At the DFT-PBEsol level, Zr2HfN3 (P-3m1) shows a calculated density of 9.56 g cm⁻³, an energy relative to competing phases of 20 meV/atom and a N(EF) of 0.31 per eV per atom.
At the DFT-r2SCAN level, YWN3 (C2/c) shows a calculated density of 6.88 g cm⁻³, an energy relative to competing phases of 16 meV/atom and a crystal binding energy relative to isolated atoms of 6.49 eV atom⁻¹.
At the DFT-r2SCAN level, CuAlTeSe (Cc) shows a calculated density of 5.06 g cm⁻³, an energy relative to competing phases of 16 meV/atom and a crystal binding energy relative to isolated atoms of 3.64 eV atom⁻¹.
At the r2SCAN+D4 level, Cd5OS4 (I-4m2) shows a calculated density of 5.12 g cm⁻³ and an energy relative to competing phases of 51 meV/atom.
According to DFT-HSE06, VCd7Si8As4P12 (P1) has a calculated density of 4.15 g cm⁻³ and an energy relative to competing phases of 37 meV/atom.
According to r2SCAN+rVV10, Al6MoZr (P4/mmm) has a calculated density of 4.54 g cm⁻³, an energy relative to competing phases of 27 meV/atom, a crystal binding energy relative to isolated atoms of 4.71 eV atom⁻¹ and a N(EF) of 0.29 per eV per atom.
According to r2SCAN+rVV10, InAsTe3 (P21/c) has a calculated density of 5.68 g cm⁻³, an energy relative to competing phases of 95 meV/atom and a crystal binding energy relative to isolated atoms of 2.77 eV atom⁻¹.
At the DFT-r2SCAN level, MoGa2 (Fddd) shows a calculated density of 8.61 g cm⁻³, an energy relative to competing phases of 84 meV/atom, a crystal binding energy relative to isolated atoms of 3.87 eV atom⁻¹ and a N(EF) of 0.41 per eV per atom.
According to r2SCAN+rVV10, BiInTe (P-3m1) has a calculated density of 6.83 g cm⁻³, a crystal binding energy relative to isolated atoms of 2.81 eV atom⁻¹ and a N(EF) of 0.036 per eV per atom.
At the r2SCAN+rVV10 level, Lu2AsTe (R-3m) shows a calculated density of 9.28 g cm⁻³, an energy relative to competing phases of 26 meV/atom, a crystal binding energy relative to isolated atoms of 5.27 eV atom⁻¹ and a N(EF) of 0.34 per eV per atom.
At the DFT-r2SCAN level, ZnNi6Cr (P4/mmm) shows a calculated density of 8.91 g cm⁻³, an energy relative to competing phases of 2 meV/atom, a crystal binding energy relative to isolated atoms of 4.17 eV atom⁻¹ and a N(EF) of 0.90 per eV per atom.
According to DFT-r2SCAN, NbHf2C3 (P-3m1) has a calculated density of 11.17 g cm⁻³, an energy relative to competing phases of 0 meV/atom, a crystal binding energy relative to isolated atoms of 7.95 eV atom⁻¹ and a N(EF) of 0.25 per eV per atom.